ωB97M-V/SMD//B3LYP-D4 gives the aqueous cleavage of the Si-F bond of Si(OSiH3)(OH)2-F (a cluster model of fluorinated SiO2) by acid hydrolysis with H3O⁺ (3 further explicit waters, etchant at 1 mol/L, associative path) (remark: this method missed its lab check; the change with temperature is unreliable; probably too high, as the hydronium must stay beside the bond) an overall free-energy barrier ΔG‡ (80 °C, largest climb from the reactants or any earlier minimum) of 113.2 kJ mol⁻¹, a log10 k (Eyring, per bond, k in s⁻¹, 80 °C, 1 M etchant) of -3.9, an overall free-energy barrier ΔG‡ (160 °C, largest climb from the reactants or any earlier minimum) of 130.3 kJ mol⁻¹ and a log10 k (Eyring, per bond, k in s⁻¹, 160 °C, 1 M etchant) of -2.8.

B2GP-PLYP-D3(BJ)//ωB97X-D3(BJ) predicts that dissociative ionization of gaseous Mg(CF<sub>3</sub>)Cl to MgCl⁺ + CF<sub>3</sub> + 2e⁻ by electron impact (remark: not checked against measurements) has a thermochemical threshold E<sub>th</sub>(0 K) of 10.45 eV.

HISS gives oxygen interstitial (O_i) in amorphous In<sub>2</sub>O<sub>3</sub> (at a site where it rests at charge 0 as a peroxide ion, with O bonded to In at 2.15 Å, In at 2.40 Å, and O bonded to In at 2.20 Å, In at 2.23 Å, In at 2.26 Å) (remark: a learned potential made the glass; not checked against measurements, and a related check on crystals missed; a single hole may be bound too weakly; one site in one model) an effective Hubbard correlation energy U of the defect of -1.30 eV.

RPBE on r²SCAN geometries predicts that nickel at the titanium position in titanium diboride in #191 (remark: not checked against measurements; may not be converged with the cell's size) has a Ni impurity formation energy, referenced to bulk Ni and bulk Ti of 4.37 eV.

rev-vdW-DF2 gives a parallel bilayer of PtS2 on H-MoTe2 sliding from AbA BcA to AbA CaB stacking (sites lettered from the bottom, anions in capitals, strained to a common lattice) (remark: not checked against measurements) an a of 3.535 Å, a change in the electrostatic potential offset (upper vacuum plateau minus lower) of 203.7 mV and a switchable out-of-plane polarization P_2D (half the absolute change in dipole per area) of 0.902 pC/m.

rev-vdW-DF2 predicts that Mo(cyclo[CCHCHCHCHCH]) adsorbed on Si-terminated Mo3Si(110) has a smallest bond length between Mo of the adsorbate and Si of the surface of 2.50 Å, a shortest bond from adsorbate Mo to surface Mo of 2.72 Å, a smallest bond length between C of the adsorbate and Si of the surface of 1.93 Å, a maximum Mo-C bond length within the adsorbate of 2.36 Å and a max. C-C bond length (adsorbate) of 1.44 Å.

harmonic transition-state theory on RPBE//rev-vdW-DF2 predicts that the reaction CO* → C* + O* on Si-terminated CoSi2(111) precovered with 16.1 Si per nm² (1.12 nm² cell) (remark: the reactant is unbound in this method, so this means little) has a log10(k<sub>f</sub>/s⁻¹) at 200 °C of -8.0, a log10(k<sub>f</sub>/s⁻¹) at 300 °C of -4.6 and a log10(k<sub>f</sub>/s⁻¹) at 400 °C of -2.2.

rev-vdW-DF2 predicts that CH<sub>3</sub>CH<sub>2</sub>CH<sub>2</sub>CH(ads) on TiSi<sub>2</sub>(021) (C49 structure, Si termination, a < c < b) (remark: this method missed its lab check) has a formation energy ΔE<sub>f</sub> with respect to gaseous CH<sub>4</sub> and H<sub>2</sub> of 2.39 eV.

binary-encounter-Bethe (BEB) theory on Hartree-Fock orbitals with an ωB97M-V threshold predicts that gaseous TiH2 (name: titanium dihydride) (remark: not checked against measurements; Hartree-Fock's electronic state may differ from DFT's) has a total ionization cross section at an incident electron energy of 50 eV of 5.43 Å², a total ionization cross section at an incident electron energy of 70 eV of 5.43 Å², a total ionization cross section at an incident electron energy of 100 eV of 5.11 Å², a total ionization cross section at an incident electron energy of 200 eV of 3.95 Å², a total ionization cross section at an incident electron energy of 500 eV of 2.31 Å² and a total ionization cross section at an incident electron energy of 1000 eV of 1.40 Å².

ωB97M-V//ωB97X-D3(BJ) predicts that gaseous TaOF2⁺ (cation of: difluorooxotantalum) has a GS spin multiplicity of 1.

a collision-limit estimate on CCSD(T)//PBE0-D3(BJ) gives the gas-phase reaction B(OiPr)3 → B(OiPr)2 + OiPr (remark: not checked against measurements) an upper bound on log10(k∞/s⁻¹) at 200 °C of -42.2, an upper bound on log10(k∞/s⁻¹) at 300 °C of -31.1 and an upper bound on log10(k∞/s⁻¹) at 400 °C of -23.3.

rev-vdW-DF2 gives H atom transfer from adsorbed CH<sub>2</sub>C(CH<sub>2</sub>)N to the Al-terminated θ-CuAl<sub>2</sub>(001) surface, leaving CH<sub>2</sub>C(CH)N* (remark: this method missed its lab check; the surface itself rearranges) an activation energy from the adsorbed reactant of 1.97 eV.